PBEsol, with HSE06's band energies predicts that Sr4SnO6 [R-3c] has an electron mobility weighted by the density-of-states effective mass to the power 3/2 of 18 cm²/Vs and an electron mobility μe in the [001] direction of 91 cm²/Vs.

r2SCAN gives Sc3Zr2N5 [C2/m] a mean atomic volume of 12 Å^3/atom.